DFT results

Compound & Case & Theory & Remark & Result \\
\hline
an extra Ta atom in amorphous Ti38B25N37 & relaxed from the largest voids, mean over sites & RPBE on r²SCAN geometries & the same calculation in r2SCAN missed its lab check; a learned potential made the glass; the glass settled further at some sites; single hops understate the barrier to diffusion & energy barrier of the most facile single hop 2.34 eV; solution energy at the saddle point of the lowest-barrier hop, relative to bulk Ta 2.25 eV \\
Ag_i in amorphous Ru$_{50}$Ti$_{50}$ & largest interstitial voids as initial sites, relaxed, arithmetic mean over sites & RPBE on r²SCAN geometries & the same calculation in r2SCAN missed its lab check; a learned potential made the glass; a lower path may be missing; the glass settled further at some sites; other atoms move most in some hops; single hops understate the barrier to diffusion & energy barrier of the most facile single hop 1.09 eV \\
Zr_i in amorphous Zr$_{41}$Si$_{11}$N$_{48}$ & largest interstitial voids as initial sites, relaxed, arithmetic mean over sites & RPBE on r²SCAN geometries & the same calculation in r2SCAN missed its lab check; a learned potential made the glass; other atoms move most in some hops; some hops don't start from their lowest state; the glass settled further at some sites; single hops understate the barrier to diffusion & energy barrier of the most facile single hop 1.18 eV; solution energy at the saddle point of the lowest-barrier hop, relative to bulk Zr 0.81 eV \\
Nb_i in amorphous Ta$_4$N & largest interstitial voids as initial sites, relaxed, arithmetic mean over sites & PBEsol on r²SCAN geometries & the same calculation in r2SCAN missed its lab check; a learned potential made the glass; single hops understate the barrier to diffusion & energy barrier of the most facile single hop 2.35 eV; solution energy at the saddle point of the lowest-barrier hop, relative to bulk Nb 2.40 eV \\
an extra Hf atom in amorphous Ta50Si20N30 & relaxed from the largest voids, mean over sites & PBEsol on r²SCAN geometries & the same calculation in r2SCAN missed its lab check; a learned potential made the glass; other atoms move most in some hops; a lower path may be missing; single hops understate the barrier to diffusion & energy barrier of the most facile single hop 2.46 eV \\
Zn_i in amorphous Zr$_{41}$Si$_{11}$N$_{48}$ & largest interstitial voids as initial sites, relaxed, arithmetic mean over sites & DFT (r2SCAN) & this method missed its lab check; a learned potential made the glass; the glass settled further at some sites; single hops understate the barrier to diffusion & energy barrier of the most facile single hop 0.95 eV; solution energy at the saddle point of the lowest-barrier hop, relative to bulk Zn 1.55 eV \\
P_i in amorphous Ni$_{60}$Nb$_{40}$ & largest interstitial voids as initial sites, relaxed, arithmetic mean over sites & PBEsol on r²SCAN geometries & the same calculation in r2SCAN missed its lab check; a learned potential made the glass; single hops understate the barrier to diffusion & energy barrier of the most facile single hop 1.11 eV \\
Zn_i in amorphous Ta$_{39}$Al$_{14}$N$_{47}$ & largest interstitial voids as initial sites, relaxed, arithmetic mean over sites & PBEsol on r²SCAN geometries & the same calculation in r2SCAN missed its lab check; a learned potential made the glass; other atoms move most in some hops; the glass settled further at some sites; single hops understate the barrier to diffusion & energy barrier of the most facile single hop 1.14 eV; solution energy at the saddle point of the lowest-barrier hop, relative to bulk Zn 2.77 eV \\
Be_i in amorphous Ni$_{50}$Zr$_{50}$ & largest interstitial voids as initial sites, relaxed, arithmetic mean over sites & RPBE on r²SCAN geometries & the same calculation in r2SCAN missed its lab check; a learned potential made the glass; other atoms move most in some hops; single hops understate the barrier to diffusion & energy barrier of the most facile single hop 0.62 eV \\
K_i in amorphous Ru$_{50}$Zr$_{50}$ & largest interstitial voids as initial sites, relaxed, arithmetic mean over sites & DFT (r2SCAN) & this method missed its lab check; a learned potential made the glass; single hops understate the barrier to diffusion & energy barrier of the most facile single hop 1.11 eV \\
P_i in amorphous Ti$_{38}$B$_{25}$N$_{37}$ & largest interstitial voids as initial sites, relaxed, arithmetic mean over sites & DFT (r2SCAN) & this method missed its lab check; a learned potential made the glass; some hops don't start from their lowest state; single hops understate the barrier to diffusion & energy barrier of the most facile single hop 1.42 eV; solution energy at the saddle point of the lowest-barrier hop, relative to bulk P 2.05 eV \\
an extra Zn atom in amorphous Cu50Zr50 & relaxed from the largest voids, mean over sites & RPBE on r²SCAN geometries & the same calculation in r2SCAN missed its lab check; a learned potential made the glass; other atoms move most in some hops; single hops understate the barrier to diffusion & energy barrier of the most facile single hop 0.63 eV \\
B_i in amorphous Cu$_{50}$Zr$_{50}$ & largest interstitial voids as initial sites, relaxed, arithmetic mean over sites & RPBE on r²SCAN geometries & the same calculation in r2SCAN missed its lab check; a learned potential made the glass; single hops understate the barrier to diffusion & energy barrier of the most facile single hop 0.79 eV \\
an extra Li atom in amorphous Ru46W28N26 & relaxed from the largest voids, mean over sites & PBEsol on r²SCAN geometries & the same calculation in r2SCAN missed its lab check; a learned potential made the glass; the glass settled further at some sites; single hops understate the barrier to diffusion & energy barrier of the most facile single hop 1.23 eV; solution energy at the saddle point of the lowest-barrier hop, relative to bulk Li 0.30 eV \\
an extra K atom in amorphous TiN & relaxed from the largest voids, mean over sites & PBEsol on r²SCAN geometries & the same calculation in r2SCAN missed its lab check; a learned potential made the glass; the glass settled further at some sites; single hops understate the barrier to diffusion & energy barrier of the most facile single hop 2.42 eV \\
Au_i in amorphous Pd$_{80}$Si$_{20}$ & largest interstitial voids as initial sites, relaxed, arithmetic mean over sites & PBEsol on r²SCAN geometries & the same calculation in r2SCAN missed its lab check; a learned potential made the glass; other atoms move most in some hops; single hops understate the barrier to diffusion & energy barrier of the most facile single hop 0.84 eV \\
an extra Y atom in amorphous TaC & relaxed from the largest voids, mean over sites & PBEsol on r²SCAN geometries & the same calculation in r2SCAN missed its lab check; a learned potential made the glass; the glass settled further at some sites; other atoms move most in some hops; single hops understate the barrier to diffusion & energy barrier of the most facile single hop 2.67 eV \\
P_i in amorphous Ru$_{80}$P$_{20}$ & largest interstitial voids as initial sites, relaxed, arithmetic mean over sites & PBEsol on r²SCAN geometries & the same calculation in r2SCAN missed its lab check; a learned potential made the glass; some hops don't start from their lowest state; other atoms move most in some hops; single hops understate the barrier to diffusion & energy barrier of the most facile single hop 0.71 eV \\
Bi_i in amorphous W$_{50}$Si$_{20}$N$_{30}$ & largest interstitial voids as initial sites, relaxed, arithmetic mean over sites & DFT (r2SCAN) & this method missed its lab check; a learned potential made the glass; other atoms move most in some hops; some hops don't start from their lowest state; some hops end in hardly any well; single hops understate the barrier to diffusion & energy barrier of the most facile single hop 2.62 eV; solution energy at the saddle point of the lowest-barrier hop, relative to bulk Bi 5.06 eV \\
Ga_i in amorphous Ta$_{40}$W$_{35}$Si$_{25}$ & largest interstitial voids as initial sites, relaxed, arithmetic mean over sites & PBEsol on r²SCAN geometries & the same calculation in r2SCAN missed its lab check; a learned potential made the glass; other atoms move most in some hops; some hops don't start from their lowest state; the glass settled further at some sites; single hops understate the barrier to diffusion & energy barrier of the most facile single hop 1.21 eV \\
Si_i in amorphous ZrB$_2$ & largest interstitial voids as initial sites, relaxed, arithmetic mean over sites & RPBE on r²SCAN geometries & the same calculation in r2SCAN missed its lab check; a learned potential made the glass; other atoms move most in some hops; single hops understate the barrier to diffusion & energy barrier of the most facile single hop 1.55 eV; solution energy at the saddle point of the lowest-barrier hop, relative to bulk Si 1.86 eV \\
K_i in amorphous TaB$_2$ & largest interstitial voids as initial sites, relaxed, arithmetic mean over sites & DFT (r2SCAN) & this method missed its lab check; a learned potential made the glass; single hops understate the barrier to diffusion & energy barrier of the most facile single hop 1.98 eV; solution energy at the saddle point of the lowest-barrier hop, relative to bulk K 7.44 eV \\
K_i in amorphous Ti$_{42}$Si$_8$N$_{50}$ & largest interstitial voids as initial sites, relaxed, arithmetic mean over sites & PBEsol on r²SCAN geometries & the same calculation in r2SCAN missed its lab check; a learned potential made the glass; other atoms move most in some hops; single hops understate the barrier to diffusion & energy barrier of the most facile single hop 2.63 eV; solution energy at the saddle point of the lowest-barrier hop, relative to bulk K 3.21 eV \\
Y_i in amorphous MoN & largest interstitial voids as initial sites, relaxed, arithmetic mean over sites & RPBE on r²SCAN geometries & the same calculation in r2SCAN missed its lab check; a learned potential made the glass; other atoms move most in some hops; the glass settled further at some sites; single hops understate the barrier to diffusion & energy barrier of the most facile single hop 1.69 eV; solution energy at the saddle point of the lowest-barrier hop, relative to bulk Y -0.27 eV \\
P_i in amorphous Ru$_{70}$Ta$_{30}$ & largest interstitial voids as initial sites, relaxed, arithmetic mean over sites & DFT (r2SCAN) & this method missed its lab check; a learned potential made the glass; single hops understate the barrier to diffusion & energy barrier of the most facile single hop 1.12 eV \\
Zr_i in amorphous TaC & largest interstitial voids as initial sites, relaxed, arithmetic mean over sites & DFT (r2SCAN) & this method missed its lab check; a learned potential made the glass; the glass settled further at some sites; single hops understate the barrier to diffusion & energy barrier of the most facile single hop 2.67 eV \\
In_i in amorphous Ta$_4$N & largest interstitial voids as initial sites, relaxed, arithmetic mean over sites & PBEsol on r²SCAN geometries & the same calculation in r2SCAN missed its lab check; a learned potential made the glass; single hops understate the barrier to diffusion & energy barrier of the most facile single hop 2.04 eV; solution energy at the saddle point of the lowest-barrier hop, relative to bulk In 2.65 eV \\
Li_i in amorphous Ru$_{80}$P$_{20}$ & largest interstitial voids as initial sites, relaxed, arithmetic mean over sites & RPBE on r²SCAN geometries & the same calculation in r2SCAN missed its lab check; a learned potential made the glass; single hops understate the barrier to diffusion & energy barrier of the most facile single hop 1.17 eV \\